First-principles data

Compound	Space group	Case	Functional	Remark	Result
fluorinated wurtzite ZnO(0001), with 5.6 bridging F per nm²	-	surface O atom (bonded to 4 Zn; 1.7 Å below the surface's top heavy atom; one of 6 alike)	r²SCAN ΔSCF on r²SCAN+rVV10 geometries	its lab check passed, but had no case like this; the slab has an unscreened polarization field; the slab's own field lowers the top's lines by roughly 0.2 eV against the substrate's	O 1s binding energy shift relative to the substrate peak 0.03 eV; O 1s core-level shift excluding final-state screening, relative to the same line of the substrate 0.04 eV
BH2OC(CH3)(CHC(CH3)(O))* → BHOC(CH3)(CHC(CH3)(O))* + H* on Mo(111)	-	-	rev-vdW-DF2	this method missed its lab check	transition-state energy relative to the adsorbed reactant 0.03 eV; apparent activation barrier, referenced to the gas-phase reactant -2.98 eV
low-density a-SiO2	-	reaction Si-O + H2O → Si-OH + H-O of one molecule with one Si-O bond, attack on Si bonded to 4 O, cleaving one typical 1.63 Å bond to O that bridges 2 Si at 127°	transition-state theory on r²SCAN+rVV10	not checked against measurements; the glass is a bond-switching model; may be several orders of magnitude too high; no tunnelling or back reaction	log10(k/s⁻¹) at 25 °C, with the molecule already next to the bond -19.8; common logarithm of the rate per bond in s⁻¹ at sorption equilibrium with 1 bar of gas at 25 °C -19.8
gaseous WFCl3	-	name: trichlorofluorotungsten	ωB97M-V//ωB97X-D3(BJ)	-	W 5d contribution to the orbital from which the electron is removed in vertical ionisation 63 %; Cl 3p contribution to the orbital from which the electron is removed in vertical ionisation 29 %; F 2p contribution to the orbital from which the electron is removed in vertical ionisation 4 %; rms radius of the hole orbital for vertical ionization 1.7 angstrom
gas-phase electron-impact dissociative ionization NbCl5(AsH3) + e⁻ → AsH3⁺ + NbCl5 + 2e⁻	-	-	ωB97M-V//ωB97X-D3(BJ)	not checked against measurements	thermochemical reaction threshold ΔE(0 K) 10.13 eV
amorphous InGaZnO4	-	O atom (neighbours Ga at 1.82 Å (which has 3 O), Ga at 1.84 Å (4 O), Zn at 1.99 Å (4 O); 3.09 Å from the defect) at an O vacancy (charge +1; the missing O was bonded to 1 In, 1 Ga and 2 Zn; nearest metals Ga at 1.9 Å, Zn at 2.0 Å, In at 2.5 Å, Zn at 2.6 Å and Zn at 3.3 Å)	LAK on r²SCAN geometries	a learned potential made the glass; it may ionize in a larger cell; this form is never the stable one in HSE06	s-projected atomic spin population (PAW sphere) 0.004 electrons; spin-up minus spin-down p occupancy of the atom's PAW sphere 0.035 electrons
the gas-phase dissociation SiHCl2Br → SiHClBr + Cl	-	-	r²SCAN-D4//ωB97X-D3(BJ)	not checked against measurements	bond dissociation energy (BDE) at 0 K 4.55 eV
reaction Al(N(CH3)2)3* → Al(N(CH3)2)2* + N(CH3)2* on Al-terminated θ-CuAl2(001)	-	-	optB88-vdW//rev-vdW-DF2	the same calculation in rev-vdW-DF2 missed its lab check	transition-state energy relative to the adsorbed reactant 0.84 eV; apparent activation barrier, referenced to the gas-phase reactant -1.95 eV
AlN	P63mc	threading edge (a-type) dislocation, Burgers vector 1/3⟨11-20⟩, line along [0001], glide plane (1-100), core structure: 4 ring, dipole array with cores 18 Å apart	r²SCAN	not checked against measurements	(ΔV/V_bulk)_min of the atomic Voronoi cells at the core -9.5 %; upper limit of the per-atom Voronoi volume change with respect to the perfect crystal, core region 16.2 %
amorphous Ta2O5 with 4.7×10¹⁴ OH/cm²	-	reaction SiMe3(NMe2) → SiC5H15N(H)* (in which the surface's O-H bond parts, with what it took from the surface in brackets; SiMe3(NMe2) = (dimethylamino)trimethylsilane), cell footprint 1.27 nm²	rev-vdW-DF2//r²SCAN+rVV10	not checked against measurements; one patch of a glass that a learned potential made; the slab has a lower form	ΔE_rxn (separated reactants → adsorbed products) -1.32 eV
bare In0.5Ga0.5As(110) surface	-	reaction PH3(g) → PH2* + H* (dissociative adsorption; PH2 goes to the Ga atom and H to the As atom) at two bonded surface atoms (bare Ga and bare As), cell cross-section 1.46 nm² parallel to the surface	r²SCAN+rVV10	not checked against measurements; one random arrangement of the alloy	ΔE_ads before reaction (negative if bound) -0.76 eV; E_rxn (product vs. separated reactants) -0.51 eV
the gas-phase ion-pair formation e⁻ + Zr(NEt2)2 → Zr(NEt2)⁻ + NEt2⁺ (rearranged) + e⁻	-	-	PBE0-D3(BJ)//ωB97X-D3(BJ)	not checked against measurements; a ground state's spin is unsure	thermochemical reaction threshold ΔE(0 K) 8.49 eV
wz-ZnO with a cation-site Mg concentration of 50%	-	(0001)-oriented film at -1% biaxial strain, single Zn24Mg24O48 special quasirandom structure	r²SCAN+rVV10	not checked against measurements	kt² 11.9 %
4H-SiC	-	defect pair of carbon on the silicon site and a hydrogen interstitial defect, 4H polytype, charge +1, Cs symmetry, local vibrational mode: the highest of 6, mainly a stretch of C-H	PBEsol at r²SCAN's lattice	-	harmonic vibrational frequency (96-site supercell, single k-point) 2880 cm⁻¹
single gas-phase pair of neutral In and Hg atoms	-	lowest-lying state found, taken as positive with the positive pole at Hg	scalar-relativistic r²SCAN	-	dipole at 0.9 Å internuclear separation -0.25 D; dipole at 1 Å internuclear separation 0.11 D; dipole at 1.1 Å internuclear separation 0.45 D; dipole at 1.2 Å internuclear separation -0.60 D; dipole at 1.3 Å internuclear separation -0.49 D; dipole at 1.4 Å internuclear separation -0.43 D
non-crystalline Si3N4	-	one Ne atom, at the minimum-energy site of one simulation cell, centre 2.7 Å from the closest atom of the guest-free glass, closest contact Ne···N = 2.72 Å	PBE0-D3(BJ) on r²SCAN+rVV10 geometries	not checked against measurements; a learned potential made the glass	E_sol (vs. free gas, < 0 if bound) 0.19 eV